First-principles data

| Formula | Space group | Case | Method | γ_surf [J/m2] |
|---|---|---|---|---|
| Cu3SbTe4 | No. 121 | (100) slab, 9.0 Å thick film | DFT (PBEsol) | 0.5 |